With ωB97M-V//r2SCAN+rVV10, we obtain for F2 adsorbed on α-cristobalite SiO2(101) with 2.4 OSiMe3 and 2.4 OH per nm² (coverage 0.61 per nm², reacted: split into F (on Si) and CH3F (with CH3 from the surface, unbound), 1 F-F bond opened) (remark: not checked against measurements; one of several forms of this termination; other products may be lower) a reaction energy for chemisorption from the gas, with reaction at the surface (negative = exothermic) of -6.71 eV. Calculations on a Zn atom (with a share of the trapped electrons; neighbours O at 1.90 and 1.94 Å; nearest metal In at 2.61 Å; 2.83 Å from the defect) at an O vacancy holding one H (charge -1; as H on metal; the missing O was bonded to 1 Ga and 2 Zn; nearest metals Ga at 1.6 Å, Zn at 2.4 Å, Zn at 2.8 Å, Zn at 3.3 Å and Ga at 3.3 Å) in InGaZnO₄ (amorphous, low density, 5.53 g/cm³) with DFT-r2SCAN (remark: not checked against measurements; a learned potential made the glass; metals trap two of the electrons, and in HSE06 such forms are almost never as stable as charge +1; without the cell's charged background, about 0.2 eV higher per unit of positive charge; with the core hole its sign may differ) yield an initial-state zinc 1s core-electron binding energy minus its mean value in the film without defects of 1.11 eV and a Zn 1s BE shift (initial state only, same atom, defective minus pristine) of 0.83 eV. With one-shot HSE06 on r2SCAN+rVV10 orbitals and geometries, we obtain for a freestanding (001)-oriented brookite (Pbca) TiO₂ film 2 cation layers thick (indices based on a 9.2 × 5.4 × 5.1 Å unit cell, bare surfaces) (remark: not checked against measurements; the film left that phase as it relaxed, and what it became depends on the search) a surface excess energy per unit area relative to the parent crystal, averaged over both sides of 0.490 J/m^2. Calculations on the surface reaction RuOF_ads → RuO_ads + F_ads on Ru(0001) with 7.9 × 10¹⁴ cm⁻² of preadsorbed O (1.02 nm² of surface per periodic cell) with rev-vdW-DF2 (remark: this method missed its lab check on clean surfaces' barriers; the barrier may be too high, as the path starts above the reactants' lowest state) yield a forward barrier Ea,fwd, referenced to the adsorbed reactant of 1.28 eV, a reverse activation energy relative to the separately adsorbed products of 0.26 eV and a transition-state destabilisation relative to the clean surface, both energies referenced to the gas (positive = less stable) of 1.63 eV. Calculations on the reaction O-H* + HfCp(NMe2)3 → O-Hf(C5H5)(NMe2)2* + HNMe2 (HfCp(NMe2)3 = (cyclopentadienyl)tris(dimethylamido)hafnium) at a full inhibitor layer of iodoethane (bound by EtI → C2H5* + I*; 1.7 per nm²) on a-HfO₂ (6.7 OH/nm²) (cell footprint 1.19 nm²) with ωB97M-V//r2SCAN+rVV10 (remark: not checked against measurements; a spectator ligand has slipped on or left its metal; one patch of a glass that a learned potential made) yield a reaction energy with the products still adsorbed, referenced to the separated reactants of -1.25 eV.